We ran rev-vdW-DF2 on TiF₂* on Al-terminated Al₃Ti(110) and found that its shortest bond from adsorbate Ti to surface Ti is 2.58 Å, its d_min(Ti–Al), adsorbate Ti to surface Al is 2.83 Å, its d_min(F–Al), adsorbate F to surface Al is 1.93 Å and its length of the Ti–F bond in the adsorbed state is 1.96 Å.

We ran rev-vdW-DF2 on Ti(CH₃)Cl₃ adsorbed on an aluminum-terminated γ-TiAl(110) slab and found that its shortest bond from adsorbate Ti to surface Ti is 2.74 Å, its d_min(Ti–Al), adsorbate Ti to surface Al is 2.76 Å, its d_min(C–Al), adsorbate C to surface Al is 2.16 Å, its d_min(Cl–Al), adsorbate Cl to surface Al is 2.34 Å, its length of the Ti–C bond in the adsorbed state is 2.33 Å and its longest intra-adsorbate C-H bond length is 1.11 Å.